DFT results

gaseous BCl2(OSiMe3)⁺, doublet, cation of: dichloro(trimethylsiloxy)borane by ωB97X-D3(BJ) → Hirshfeld spin population on the trimethylsiloxo ligand 0.99